Calculated properties

| compound | space group | functional | remark | result | measured |
|---|---|---|---|---|---|
| LaLuF6 | P-6, #174 | r2SCAN meta-GGA | - | net moment 0.0 μB/atom | - |
| SrCd3O4 | Cmmm, #65 | r2SCAN meta-GGA | - | energy of formation -1.7 eV/atom | - |
| Na13Y3C2P2 | P4/mmm, #123 | r2SCAN meta-GGA | - | density 1.71 g/cm³; energy above competing phases 73 meV/atom; cohesive energy 2.78 eV/atom; states at Fermi level 0.37 per eV per atom | - |
| BaRh3Ga2 | P6/mmm, #191 | r2SCAN meta-GGA | - | net moment 0.0 μB/atom | - |
| TmOI | P4/nmm, #129 | optB86b-vdW | - | density 7.59 g/cm³; energy above competing phases -119 meV/atom | - |
| NaLi2PH2 | P21/m | r²SCAN+rVV10 | - | energy of formation -0.4 eV/atom | - |
| LaLuZn2 | Fm-3m, #225 | linear response in PBEsol | - | electron-phonon coupling λ 1.01 | - |
| SrSnTeO6 | P312, #149 | HSE06 hybrid DFT | - | volume 15 Å³/atom | - |
| HoCuS2 | Pnma, #62 | r2SCAN meta-GGA | 4f moments left out | net moment 0.0 μB/atom | - |
| ZrAl3-type Pd3In | - | BEEF-vdW | - | energy of formation -0.5 eV/atom | - |
| ScSbO3 | R3m, #160 | HSE06 hybrid DFT | - | calculated band gap 4.7 eV | - |
| Cs2MnCl6 | Fm-3m, #225 | time-dependent LDA | - | main peak of electron energy loss by TDDFT 22.9 eV | - |
| scheelite-type HfSiO4 | - | HSE06 hybrid DFT | - | calculated band gap 6.7 eV | HfSiO4 (amorphous): band gap = 6.0 eV |
| LiGaCl4 | I-4, #82 | HSE06 hybrid DFT | - | calculated band gap 6.2 eV | - |
| YGeTe3 | R-3, #148 | HSE06 hybrid DFT | - | calculated band gap 1.4 eV | - |
| TiBr2 | P6_3/mmc, #194 | optB86b-vdW | - | density 5.09 g/cm³ | TiBr2 (CdI2 type, P-3m1): density = 4.66 g/cm³ (X-ray diffraction) |